Calculated properties

Sn2Ge5Se7 in R-3m by PBEsol → cell volume per atom 22.8 Å³/atom
Ca5Bi2OSe in P4/mmm, tetragonal by MACE-MPA-0 (machine-learned potential) → cell volume per atom 27.9 Å³/atom
Hg3Zn3S4Se2 in P3m1, trigonal, +1.5% axial strain in the [11-20] direction by PET-OMat-S+D3(BJ) (machine-learned potential) → cell volume per atom 23.8 Å³/atom
Ir2Te in P63/mmc, hexagonal by HSE06 → cell volume per atom 18.3 Å³/atom
SiGe in P-4m2, tetragonal by PBEsol → cell volume per atom 21.4 Å³/atom
NaAu3ZrSe2S2 in Cmm2, orthorhombic by PET-MAD-S 1.6+D3(BJ) (machine-learned potential) → cell volume per atom 24.6 Å³/atom
ZrNi2Si3 in I4/mmm, tetragonal by PBEsol → cell volume per atom 13.8 Å³/atom
HfCuPb in Pnma, orthorhombic, -2% equibiaxial strain in (100) by r²SCAN → cell volume per atom 19.0 Å³/atom